First-principles data

Ba2UCoO6 [Fm-3m], In substituting for Co, 1 in 4 by PBEsol (remark: doubtful) -> near-Fermi-level density of states (DOS, window half-width ≈ 0.4 eV) 0.521 states/eV per atom, spin polarization around the Fermi energy -49.85 %
NiSbTe [P213, no. 198], (001)-oriented surface, film thickness 9.4 Å by HSE06 (remark: doubtful: it includes the strain energy of another functional's geometry) -> E_surf 0.4 J/m²